Simulation summary

Q: What does DFT-LDA give for Sn4Ge10SiC (Pm, #6)?
A: The electronic density of states near the Fermi level (within about 0.4 eV) is 0.165 states/eV per atom.

Q: What does PBE+D3(BJ) give for B1 CdO (remark: doubtful)?
A: The electronic density of states near the Fermi level (within about 0.4 eV) is 0.049 states/eV per atom.

Q: What does SCAN give for NbTi3O8 (Cmmm)?
A: The electronic density of states near the Fermi level (within about 0.4 eV) is 0.504 states/eV per atom.

Task: estimate the DFT (PBEsol) result for CoNi3HfZrSi4 (P2, #3).
Answer: electronic density of states near the Fermi level (within about 0.4 eV) 0.582 states/eV per atom, spin polarisation of the electronic states near the Fermi level -0.98 %, max. atomic spin moment ms 0.508 Bohr magnetons and enthalpy of mixing ΔH_mix from the Cmmm end members Co4HfZrSi4 and Ni4HfZrSi4 10.32 meV/atom

Q: What does GFN1-xTB (tight binding) give for Bi replacing Se (next to 3 Nb) in WNbS2Se2 (P3m1, #156) (12.5% Bi substitution)?
A: The electronic density of states near the Fermi level (within about 0.4 eV) is 0.516 states/eV per atom.

Task: estimate the PW91 result for Au4In3Sn (Pmm2).
Answer: electronic density of states near the Fermi level (within about 0.4 eV) 0.336 states/eV per atom

Q: What does DFT (PBE) give for ZrC (P63/mmc, #194) (remark: doubtful)?
A: The electronic density of states near the Fermi level (within about 0.4 eV) is 0.180 states/eV per atom.

Task: estimate the optB88-vdW result for MoAsP (Cm, #8).
Answer: electronic density of states near the Fermi level (within about 0.4 eV) 0.329 states/eV per atom

Task: estimate the DFT (PBEsol) result for GeSi7 (R3, #146).
Answer: electronic density of states near the Fermi level (within about 0.4 eV) 0.142 states/eV per atom

Task: estimate the PW91 result for Pb replacing Tl in AuTl2 (I4/mcm, #140) (6.25% Pb substitution).
Answer: electronic density of states near the Fermi level (within about 0.4 eV) 0.442 states/eV per atom

Task: estimate the DFT (PBE) result for the neutral Ga self-interstitial in Sr2In2GaPb (P3m1, #156) (24 atoms/cell).
Answer: electronic density of states near the Fermi level (within about 0.4 eV) 0.375 states/eV per atom

Task: estimate the MS2 result for Ti replacing Zr (site 3 of 3) in HfZrN2 (P3m1, #156) (16.7% Ti substitution).
Answer: electronic density of states near the Fermi level (within about 0.4 eV) 0.334 states/eV per atom

Q: What does DFT (PBEsol) give for S replacing As in InAlAsSb (R3m, #160) (1/7 substitution) (remark: doubtful)?
A: The electronic density of states near the Fermi level (within about 0.4 eV) is 0.140 states/eV per atom.

Q: What does DFT (PBEsol) give for the neutral H interstitial in WC-type NbN (-0.8% biaxial strain in the (0001) plane, 36-atom supercell)?
A: The electronic density of states near the Fermi level (within about 0.4 eV) is 0.093 states/eV per atom.

Task: estimate the DFT (PBE) result for hP12-WB2 (P63/mmc, #194).
Answer: electronic density of states near the Fermi level (within about 0.4 eV) 0.275 states/eV per atom

Q: What does rev-vdW-DF2 give for ZrTa4C5 (R-3m, #166)?
A: The electronic density of states near the Fermi level (within about 0.4 eV) is 0.274 states/eV per atom.

Task: estimate the DFT-LDA result for a neutral Mo-on-Se antisite (next to 2 Mo and 1 Ti) in TiMo3S4Se4 (Pmm2, #25) (24 atoms/cell).
Answer: electronic density of states near the Fermi level (within about 0.4 eV) 0.298 states/eV per atom

Task: estimate the DFT (PBE) result for N replacing C (next to 3 Hf and 3 Nb) in TiHfNbC3 (P3m1, #156) (8.33% N substitution).
Answer: electronic density of states near the Fermi level (within about 0.4 eV) 0.253 states/eV per atom

Task: estimate the DFT-LDA result for Rh2CdPb3 (Fmm2, #42).
Answer: electronic density of states near the Fermi level (within about 0.4 eV) 0.503 states/eV per atom

Task: estimate the LAK result for Ta2NbN3 (P-6, #174).
Answer: electronic density of states near the Fermi level (within about 0.4 eV) 0.100 states/eV per atom

Task: estimate the DFT (PBEsol) result for a neutral Si-site vacancy (site 3 of 3) in NbSi3C4 (P3m1, #156) (32 atoms/cell).
Answer: electronic density of states near the Fermi level (within about 0.4 eV) 0.286 states/eV per atom

Q: What does r2SCAN meta-GGA give for Mo substituting for Ta (site 3 of 3) in Ta5NbC6 (Pmmm) (20% Mo)?
A: The electronic density of states near the Fermi level (within about 0.4 eV) is 0.372 states/eV per atom.

Q: What does DFT (PBEsol) give for the neutral C self-interstitial in Nb2CSn MAX phase (32 atoms/cell)?
A: The electronic density of states near the Fermi level (within about 0.4 eV) is 0.504 states/eV per atom.

Q: What does r2SCAN+rVV10 give for Sn2SSeTe2 (P3m1, #156)?
A: The electronic density of states near the Fermi level (within about 0.4 eV) is 0.304 states/eV per atom.

Task: estimate the DFT-LDA result for In replacing W (site 3 of 3) in TaW3S4Se4 (P3m1, #156) (1/9 substitution).
Answer: electronic density of states near the Fermi level (within about 0.4 eV) 0.337 states/eV per atom

Task: estimate the r2SCAN meta-GGA result for a neutral Ag-site vacancy in AgTaS3 (Cmcm, #63) (30 atoms/cell).
Answer: electronic density of states near the Fermi level (within about 0.4 eV) 0.226 states/eV per atom

Task: estimate the PBE+SOC result for Au replacing Cu in NiCuSi (F-43m, #216) (1/8 substitution).
Answer: electronic density of states near the Fermi level (within about 0.4 eV) 0.478 states/eV per atom

Q: What does DFT (PBE) give for TaNbMoWSe8 (Pmm2, #25)?
A: The electronic density of states near the Fermi level (within about 0.4 eV) is 0.377 states/eV per atom.

Task: estimate the r2SCAN meta-GGA result for Sb substituting for Si (5-fold site) in CaIn2Si2 (P2) (1 in 12).
Answer: electronic density of states near the Fermi level (within about 0.4 eV) 0.164 states/eV per atom

Task: estimate the vdW-DF-C09 result for a neutral Si vacancy (site 3 of 4) in Ir2PtNiSi4 (Pm) (32-atom cell).
Answer: electronic density of states near the Fermi level (within about 0.4 eV) 0.300 states/eV per atom

Q: What does DFT (PBEsol) give for a neutral Pb-site vacancy (next to 10 Pb and 2 Sb) in Pb5Sb (R32, #155) (24 atoms/cell)?
A: The electronic density of states near the Fermi level (within about 0.4 eV) is 0.552 states/eV per atom.

Q: What does r2SCAN meta-GGA give for a neutral Al vacancy (site 1 of 3) in WAl5 (P6322) (48-atom cell)?
A: The electronic density of states near the Fermi level (within about 0.4 eV) is 0.202 states/eV per atom.